Computed values

MoAs2 (Pa-3) by PBEsol+DMFT -> calculated band gap 0.0 eV; vs experiment: MoAs2 (C2/m): band gap = 0 eV (a metal, no gap)
ScRhGa5 (P4/mmm) by MS1 -> volume 17 Å³ per atom
ordered MnAs₂.₅P₁.₅ (P1, no. 1) by HSE -> formation energy 0.1 eV per atom
AlIn₄P₃Sb₂ (Imm2, no. 44) by r²SCAN (remark: without LO-TO splitting) -> highest zone-center phonon 364 cm⁻¹